First-principles data

dmap adsorbed on Al/Ni-terminated NiAl(110) precovered with 6.4 O per nm², 0.94 nm² cell, dmap: 1-dimethylamino-2-propoxide
functional: rev-vdW-DF2
remark: the search may have missed a lower arrangement of the layer
shortest interfacial O–Al bond, adsorbate O to surface Al: 1.91 Å
shortest interfacial O–Ni bond, adsorbate O to surface Ni: 2.12 Å
shortest interfacial N–Al bond, adsorbate N to surface Al: 2.19 Å
maximum C-C bond length within the adsorbate: 1.52 Å
intra-adsorbate C–O bond length: 1.47 Å
r_max(C–N), adsorbate-internal bonds: 1.49 Å